Computed values

At the r2SCAN level, Sr₃Cu₂O₄ [Pmmn] (non-spin-polarized) shows a cell volume per atom of 15 Å^3/atom.